Computed values

Compound	Space group	Method	Result
Zn₂CoTi₃	P4/mmm	r2SCAN	average partial charge on titanium by Bader partitioning 1.16 e; average partial charge on cobalt by Bader partitioning -1.34 e; average partial charge on zinc by Bader partitioning -1.08 e
CaPt3Si	I4mm	r2SCAN	average partial charge on calcium by Bader partitioning 1.46 e; average partial charge on platinum by Bader partitioning -1.07 e; average partial charge on silicon by Bader partitioning 1.73 e